Calculated properties

[r²SCAN molecular dynamics] clean Pt(111), one impact of a neutral 4 eV Xe atom, 45° off-normal incidence, aimed along a line 1.40 Å from one top-layer Pt atom and 1.12 Å from another, substrate temperature 0 K, at the instant of maximum force on the projectile (remark: one trajectory, not a mean): force on the projectile = 4.7 eV/Å, distance from the projectile to the nearest Pt atom = 2.45 Å, depth of the projectile (below the host's highest atom, negative above it) = -1.95 Å, kinetic energy of the projectile = 1.96 eV
[r²SCAN molecular dynamics] clean W(100), one impact of a neutral 15 eV He atom, incident along the normal, on a line that passes 0.93 Å from W at the top and 1.44 Å from W 1.5 Å below the top, slab at 0 K, at the moment of the greatest force on the projectile (remark: one trajectory, not a mean): force on the projectile = 36.7 eV/Å, distance from the projectile to the nearest W atom = 1.21 Å, depth of the projectile (below the host's highest atom, negative above it) = -0.02 Å, kinetic energy of the projectile = 3.16 eV